First-principles data

[r2SCAN+rVV10] benzaldehyde adsorbed on Si(100)-(2×1), with one H on each dimer atom, coverage 0.85 per nm², intact (remark: at best metastable, as a reacted form is lower in r2SCAN+rVV10): shortest nonbonded O···Si distance between adsorbate O and surface Si = 3.15 Å